{"compound": "RaSr2As2", "space_group": "P-3m1", "method": "r²SCAN+rVV10", "energy separation ΔE to the next valence band [eV]": 0.05}
{"compound": "U₂Tl₂S₅", "space_group": "#64", "method": "r²SCAN+rVV10", "spacing between the uppermost valence band and the next one of like spin [eV]": 0.07}
{"compound": "InSr₄S₅", "space_group": "#79", "method": "r²SCAN+rVV10", "color coordinate L*": 53, "a*": -3, "color parameter b*": -2, "CIELAB chroma": 3}
{"compound": "Pb₂TlCsCl₆", "space_group": "#38", "method": "r²SCAN+rVV10", "calculated minimum direct band gap [eV]": 2.82, "calculated E_gap with SO coupling [eV]": 1.79}
{"compound": "LaNbSi3", "space_group": "P63/mmc", "method": "r²SCAN", "resistivity × MFP, worst axis [×10⁻¹⁶ Ω m²]": 23.5}
{"compound": "Li4VF7", "space_group": "F-43m", "method": "r²SCAN+U", "nearest-neighbour bond length d(Li–F) [Å]": 1.78, "nearest-neighbour bond length d(V–F) [Å]": 1.96}
{"compound": "C₈H₉NS", "space_group": "#14", "method": "r²SCAN+rVV10", "conduction-band density-of-states effective mass [m_0]": 11, "conduction-band effective DOS at 300 K [per cm³]": 9.8e+20, "E_CB2 − E_CB1 [eV]": 0.00, "effective hole mass [m_0]": 6.5, "effective hole mass for density of states calculations [m_0]": 7.0, "valence band effective density of states N_v at 300 K [per cm³]": 4.7e+20}
{"compound": "Sn₃RuCa₂", "space_group": "#194", "method": "r²SCAN", "Drude plasma frequency [eV]": 1.06, "root-mean-square Fermi velocity [×10⁵ m/s]": 2.64, "bulk resistivity × electron mean free path [×10⁻¹⁶ Ω m²]": 138, "minimum unscreened plasma frequency [eV]": 0.99, "maximum plasma frequency [eV]": 1.10, "resistivity × MFP along the best axis [×10⁻¹⁶ Ω m²]": 124}
{"compound": "LiEuBS3", "space_group": "Pnma", "method": "r²SCAN", "conduction-band effective mass along b [m_0]": 0.69, "effective electron mass in the c direction [m_0]": 0.89, "electron effective mass along the a axis [m_0]": 4.4}
{"compound": "Fr₄PdP₂O₈", "space_group": "#2", "method": "r²SCAN", "conduction-band density-of-states effective mass [m_0]": 15, "conduction-band effective DOS at 300 K [per cm³]": 1.4e+21, "E_CB2 − E_CB1 [eV]": 1.18, "effective hole mass [m_0]": 46, "effective hole mass for density of states calculations [m_0]": 18, "valence band effective density of states N_v at 300 K [per cm³]": 2e+21}
{"compound": "Ir3PdSi4", "space_group": "Pm", "method": "r²SCAN", "Ir 5d orbital occupancy per atom": 8.1, "occupied Ir 5d band centre relative to E_F [eV]": -3.50, "Pd 4d orbital occupancy per atom": 9.2, "occupied Pd 4d band centre relative to E_F [eV]": -4.20, "Si 3p orbital occupancy per atom": 2.7, "occupied Si 3p band centre relative to E_F [eV]": -4.53}
{"compound": "Rh₂Nb₅Ta₄", "space_group": "#12", "method": "r²SCAN", "resistivity × MFP, worst axis [×10⁻¹⁶ Ω m²]": 19.5}